DFT results

2×1-reconstructed Si(100) slab with both atoms of every dimer singly H-terminated, C atom (in C2H6Al; bonded to 3 H and Al; one of 2 alike) of reacted AlHMe2 (inserted into a surface Si-Si bond), coverage 0.85 per nm²
functional: r2SCAN on r2SCAN+rVV10 geometries
remark: other products may be lower
ground-state QTAIM charge of C: -0.71 e
Bader charge on C in the core-hole state, including the charge of the hole: -1.37 e
Bader electrons gained by the adsorbate upon core-hole creation (overestimates the charge transfer): 0.19